Within EAM (force field), PtAu2Fe4 (space group Cmmm) (remark: without LO-TO splitting) is found to have a maximum zone-center phonon frequency (no LO-TO splitting) of 282 cm⁻¹. Within Stillinger-Weber (force field), Cd2HgZnSe4 (space group No. 46) is found to have an atomic volume of 26 Å³ per atom.